| Crystal | Space group | Functional | Remark | Mixing energy relative to HfV₂H₄ and ZrV₂H₄ in the I41/a structure [meV per atom] |
|---|---|---|---|---|
| HfZrV4H8 | I-4 | r²SCAN | doubtful: it includes the strain energy of another functional's geometry | -0.237 |